Formula	Symmetry	Theory	Atomic volume [Å³ per atom]
SnGeSi2O8	P2/m	DFT (r2SCAN)	9.2
Ag4AuZr	P6/mmm, #191	SevenNet-l3i5 (machine-learned potential)	19.1